r²SCAN predicts that orthorhombic SrMg5Zn3 [Cmcm] has a ratio of absorption cross-section to particle volume for a small sphere suspended in water at wavelengths of 400 to 700 nm of 15 μm²/μm³ and a ratio of absorption cross-section to particle volume for a small sphere suspended in water at wavelengths of 700 to 1350 nm of 3.5 μm²/μm³.

HSE06 predicts that orthorhombic ZnNiO(AsO4) [Pnma] has a computed minimum vertical gap between the valence and conduction bands of 2.05 eV.

r²SCAN gives cubic MgAuSb [F-43m] an atomic volume of 22.6 Å³ per atom.

HSE06 gives rhombohedral Cu6AlO8Cl [R-3m] a maximum absolute local magnetic moment on Cu (atomic-sphere integration) of 0.70 μB and a maximum absolute local magnetic moment on O (atomic-sphere integration) of 0.12 μB.

r²SCAN predicts that monoclinic BaSr3Ag [Cm] has a net magnetic moment μ of 0.07 μB/atom.

r²SCAN gives hexagonal Ta2VMn3 [P63/mmc] an average Bader volume of Ta of 16.5 Å³, an average Bader volume of V of 11.4 Å³ and an average Bader volume of Mn of 13.7 Å³.

r2SCAN+rVV10 predicts that triclinic C18H8CuF4N2O4 [P-1] has a depth of the opposite-spin VBM below the overall VBM of 0.27 eV and an opposite-spin conduction band edge above the CBM of 0.50 eV.

r²SCAN gives Zr2Co2In [Cmmm] a ħω_p of 2.80 eV, a v_F,rms of 3.25 ×10⁵ m/s, a resistivity–mean free path product (ρλ) of 21.7 ×10⁻¹⁶ Ω m², a smallest intraband plasma frequency of 1.81 eV, a largest principal plasma frequency of 3.68 eV and a figure of merit ρλ along the optimal transport axis of 13.1 ×10⁻¹⁶ Ω m².

r2SCAN+rVV10 gives monoclinic LiSrHoSe3 [C2/m] a formation energy per atom of -2.09 eV atom⁻¹.

HSE06 gives orthorhombic InNbF5 [Imma] a computed energy gap of 2.31 eV.

r2SCAN+U+rVV10 predicts that trigonal Rb3HgMn2Cl9 [P-3m1] has a net magnetic moment μ of 0.00 μB/atom.

r²SCAN predicts that cubic ScMgPtAg [F-43m] has an elastic constant C11 of 143 GPa, an elastic constant C12 of 94.0 GPa and an elastic constant C44 of 51.4 GPa.

r2SCAN+rVV10 predicts that monoclinic BaPtAs2 [Cm] has an As 4p orbital occupancy per atom of 3.8 and an occupied As 4p band center relative to the Fermi level of -3.59 eV.

r2SCAN shifted to the HSE06 gap with spin–orbit coupling predicts that monoclinic PbSiH2F8 [C2/m] has a photon energy at which the direct absorption coefficient reaches 1 μm⁻¹ of 6.03 eV, a computed absorption onset energy minus bandgap of 0.14 eV, a photon energy at which the direct absorption coefficient reaches 10 μm⁻¹ of 6.19 eV, a 589 nm absorption coefficient due to k-conserving transitions of 0.00 per μm and a photovoltaic efficiency limit of a 0.5 μm film from direct optical transitions of 0.0 %.

r²SCAN predicts that trigonal Ti8In2C3N3 [P-3m1] has an imaginary part of the interband dielectric function at 3 eV of 13 and an imaginary part of the interband dielectric function at 5 eV of 9.5.

r2SCAN+rVV10 predicts that rhombohedral Pt2TeSe [R3m] has an average interband dielectric loss factor ε″ over the 800–2500 nm band of 24.

r²SCAN gives orthorhombic Y6Ag5Au [Cmmm] a ħω_p of 4.49 eV, a v_F,rms of 5.76 ×10⁵ m/s, a resistivity–mean free path product (ρλ) of 14.8 ×10⁻¹⁶ Ω m², a smallest intraband plasma frequency of 4.38 eV, a largest principal plasma frequency of 4.55 eV and a figure of merit ρλ along the optimal transport axis of 14.4 ×10⁻¹⁶ Ω m².

r2SCAN+rVV10 predicts that tetragonal Cs2AuBr7 [I4/mmm] has a nearest-neighbour bond length d(Au–Br) of 2.46 angstrom, a Br–Br nearest-neighbor distance of 2.55 angstrom and a nearest-neighbour bond length d(Cs–Br) of 4.00 angstrom.

r2SCAN shifted to the HSE06 gap with spin–orbit coupling predicts that Li2Pb3Cl8 [C2/m] has a photon energy at which the direct absorption coefficient reaches 1 μm⁻¹ of 4.05 eV, a computed absorption onset energy minus bandgap of 0.25 eV, a photon energy at which the direct absorption coefficient reaches 10 μm⁻¹ of 4.36 eV, a 589 nm absorption coefficient due to k-conserving transitions of 0.00 per μm and a photovoltaic efficiency limit of a 0.5 μm film from direct optical transitions of 0.0 %.

r²SCAN predicts that orthorhombic Nb5Ni [Cmmm] has a ρλ product along the least favorable axis of 15.8 ×10⁻¹⁶ Ω m².

r²SCAN gives orthorhombic Ba2MgZn3 [Cmcm] (remark: metallic, and in good metals electrons carry most of the heat) a B/G ratio of 1.85, a longitudinal speed of sound of 2.87 km/s, a v_t of 1.61 km/s, a mean acoustic wave velocity of 1.79 km/s, a Debye temperature T_D of 173 K and a minimum lattice thermal conductivity of 0.36 W m-1 K-1.

r2SCAN+U gives monoclinic Ge2V2O7 [C2/c] an elastic constant C11 of 91.0 GPa, an elastic constant C12 of 77.1 GPa, an elastic constant C13 of 78.5 GPa, an elastic constant C22 of 207 GPa, an elastic constant C23 of 121 GPa and an elastic constant C33 of 200 GPa.

r²SCAN predicts that monoclinic Ti3Ni3PdAs4 [Pm] has an average Bader volume of Ti of 10.2 Å³, an average Bader volume of Ni of 12.7 Å³, an average Bader volume of Pd of 16.7 Å³ and an average Bader volume of As of 19.9 Å³.

r2SCAN+U predicts that EuAg2SiSe4 [I222] has a mean Eu spin magnetic moment including the spin polarization it induces of 6.99 μB.